First-principles data

Mo$_{3}$PtNi$_{2}$ [Cmmm, #65]; DFT (PBEsol); atomic volume: 13.5 A^3/atom